Crystal & Symmetry & Case & Theory & Remark & Result & experiment \\
\hline
monoclinic Mg$_{2}$Sn$_{2}$AsP$_{3}$ & C2 & temperature: 300 & Boltzmann equation in the hybrid HSE06 & - & direction-averaged lattice thermal conductivity κ$_{lat}$ at 300 K from the HSE06 phonon BTE 15.53 W/mK; lattice contribution to the thermal conductivity at 300 K, minimized over direction (Boltzmann equation, HSE06 hybrid functional) 13.88 W/mK; κ$_{ph}$ anisotropy ratio (max/min, 300 K, HSE06-BTE) 1.27; mean frequency-normalised phonon linewidth at 300 K from HSE06 Boltzmann transport 0.77 %; coherence fraction κ$_{C}$/κ$_{L}$ at 300 K (HSE06, BTE) 0.45 % & - \\
rock-salt MgSe & Fm-3m & temperature: 300 & Boltzmann equation in the hybrid HSE06 & - & direction-averaged lattice thermal conductivity κ$_{lat}$ at 300 K from the HSE06 phonon BTE 9.49 W/mK; lattice contribution to the thermal conductivity at 300 K, minimized over direction (Boltzmann equation, HSE06 hybrid functional) 9.49 W/mK; κ$_{ph}$ anisotropy ratio (max/min, 300 K, HSE06-BTE) 1.00; mean frequency-normalised phonon linewidth at 300 K from HSE06 Boltzmann transport 3.59 %; coherence fraction κ$_{C}$/κ$_{L}$ at 300 K (HSE06, BTE) 1.26 % & - \\
Ga4TiO8 & C2/m & temperature: 300 & Boltzmann equation in the hybrid HSE06 & - & direction-averaged lattice thermal conductivity κ$_{lat}$ at 300 K from the HSE06 phonon BTE 9.87 W/mK; lattice contribution to the thermal conductivity at 300 K, minimized over direction (Boltzmann equation, HSE06 hybrid functional) 5.03 W/mK; κ$_{ph}$ anisotropy ratio (max/min, 300 K, HSE06-BTE) 3.34; mean frequency-normalised phonon linewidth at 300 K from HSE06 Boltzmann transport 2.59 %; coherence fraction κ$_{C}$/κ$_{L}$ at 300 K (HSE06, BTE) 5.26 % & - \\
RhSbO4 & Cmmm & temperature: 300 & Boltzmann equation in the hybrid HSE06 & - & direction-averaged lattice thermal conductivity κ$_{lat}$ at 300 K from the HSE06 phonon BTE 57.26 W/mK; lattice contribution to the thermal conductivity at 300 K, minimized over direction (Boltzmann equation, HSE06 hybrid functional) 37.47 W/mK; κ$_{ph}$ anisotropy ratio (max/min, 300 K, HSE06-BTE) 2.22; mean frequency-normalised phonon linewidth at 300 K from HSE06 Boltzmann transport 0.60 %; coherence fraction κ$_{C}$/κ$_{L}$ at 300 K (HSE06, BTE) 0.00 % & - \\
trirutile-type NiTa$_{2}$O$_{6}$ & - & temperature: 300 & Boltzmann equation in the hybrid HSE06 & without scattering by spins & direction-averaged lattice thermal conductivity κ$_{lat}$ at 300 K from the HSE06 phonon BTE 6.61 W/mK & - \\
triclinic Cd$_{2}$B$_{2}$O$_{5}$ & P$\bar{1}$ & temperature: 300 & Boltzmann equation in the hybrid HSE06 & - & direction-averaged lattice thermal conductivity κ$_{lat}$ at 300 K from the HSE06 phonon BTE 2.37 W/mK; lattice contribution to the thermal conductivity at 300 K, minimized over direction (Boltzmann equation, HSE06 hybrid functional) 1.93 W/mK; κ$_{ph}$ anisotropy ratio (max/min, 300 K, HSE06-BTE) 1.52; mean frequency-normalised phonon linewidth at 300 K from HSE06 Boltzmann transport 4.59 %; coherence fraction κ$_{C}$/κ$_{L}$ at 300 K (HSE06, BTE) 16.87 % & - \\
rock-salt MnO & - & temperature: 300 & Boltzmann equation in the hybrid HSE06 & without scattering by spins & direction-averaged lattice thermal conductivity κ$_{lat}$ at 300 K from the HSE06 phonon BTE 12.81 W/mK; lattice contribution to the thermal conductivity at 300 K, minimized over direction (Boltzmann equation, HSE06 hybrid functional) 12.81 W/mK; κ$_{ph}$ anisotropy ratio (max/min, 300 K, HSE06-BTE) 1.00 & thermal conductivity = 0.1 W/(cm K), or 10 W/(m K) (single crystal, 310 K, Verneuil-grown, unannealed) \\
Na2GeTeO6 & P-31c & temperature: 300 & Boltzmann equation in the hybrid HSE06 & - & direction-averaged lattice thermal conductivity κ$_{lat}$ at 300 K from the HSE06 phonon BTE 8.15 W/mK; lattice contribution to the thermal conductivity at 300 K, minimized over direction (Boltzmann equation, HSE06 hybrid functional) 3.02 W/mK; κ$_{ph}$ anisotropy ratio (max/min, 300 K, HSE06-BTE) 3.55; mean frequency-normalised phonon linewidth at 300 K from HSE06 Boltzmann transport 1.53 %; coherence fraction κ$_{C}$/κ$_{L}$ at 300 K (HSE06, BTE) 4.01 % & - \\
Zn3BeTe4 & P-43m & temperature: 300 & Boltzmann equation in the hybrid HSE06 & - & direction-averaged lattice thermal conductivity κ$_{lat}$ at 300 K from the HSE06 phonon BTE 15.05 W/mK; lattice contribution to the thermal conductivity at 300 K, minimized over direction (Boltzmann equation, HSE06 hybrid functional) 15.05 W/mK; κ$_{ph}$ anisotropy ratio (max/min, 300 K, HSE06-BTE) 1.00; mean frequency-normalised phonon linewidth at 300 K from HSE06 Boltzmann transport 0.65 %; coherence fraction κ$_{C}$/κ$_{L}$ at 300 K (HSE06, BTE) 0.93 % & - \\
tetragonal Ag$_{2}$CdSiS$_{4}$ & I$\bar{4}$ & temperature: 300 & Boltzmann equation in the hybrid HSE06 & - & direction-averaged lattice thermal conductivity κ$_{lat}$ at 300 K from the HSE06 phonon BTE 0.77 W/mK; lattice contribution to the thermal conductivity at 300 K, minimized over direction (Boltzmann equation, HSE06 hybrid functional) 0.70 W/mK; κ$_{ph}$ anisotropy ratio (max/min, 300 K, HSE06-BTE) 1.15; mean frequency-normalised phonon linewidth at 300 K from HSE06 Boltzmann transport 5.19 %; coherence fraction κ$_{C}$/κ$_{L}$ at 300 K (HSE06, BTE) 16.02 % & - \\
cubic GeSe$_{2}$ & Fd$\bar{3}$m & temperature: 300 & Boltzmann equation in the hybrid HSE06 & k-mesh untested & direction-averaged lattice thermal conductivity κ$_{lat}$ at 300 K from the HSE06 phonon BTE 2.26 W/mK; lattice contribution to the thermal conductivity at 300 K, minimized over direction (Boltzmann equation, HSE06 hybrid functional) 2.26 W/mK; κ$_{ph}$ anisotropy ratio (max/min, 300 K, HSE06-BTE) 1.00 & - \\
rhombohedral MgZrO$_{3}$ & R$\bar{3}$ & temperature: 300, grain: 20 & Boltzmann equation in the hybrid HSE06 & - & direction-averaged lattice thermal conductivity κ$_{lat}$ at 300 K from the HSE06 phonon BTE 8.63 W/mK; lattice contribution to the thermal conductivity at 300 K, minimized over direction (Boltzmann equation, HSE06 hybrid functional) 8.56 W/mK; κ$_{ph}$ anisotropy ratio (max/min, 300 K, HSE06-BTE) 1.03; mean frequency-normalised phonon linewidth at 300 K from HSE06 Boltzmann transport 1.98 %; coherence fraction κ$_{C}$/κ$_{L}$ at 300 K (HSE06, BTE) 4.86 %; HSE06 mean lattice thermal conductivity κ$_{lat}$ at 300 K including boundary scattering in 20 nm grains 3.23 W/mK & - \\